Computed values

Ru2YSiP (I4mm, #107) by r²SCAN => plasma frequency ω_p 4.80 eV, Fermi-surface rms average of v_F 6.75 ×10⁵ m/s, bulk resistivity × electron mean free path 14.6 ×10⁻¹⁶ Ω m², ħω_p,min 4.15 eV, highest plasma frequency ω_p in any direction 5.89 eV, resistivity × MFP along the best axis 9.84 ×10⁻¹⁶ Ω m²
strontium tin silicide Sr2SnSi (Amm2, #38) by r²SCAN => plasma frequency ω_p 2.37 eV, Fermi-surface rms average of v_F 4.66 ×10⁵ m/s, bulk resistivity × electron mean free path 43.0 ×10⁻¹⁶ Ω m², ħω_p,min 1.57 eV, highest plasma frequency ω_p in any direction 2.93 eV, resistivity × MFP along the best axis 29.4 ×10⁻¹⁶ Ω m²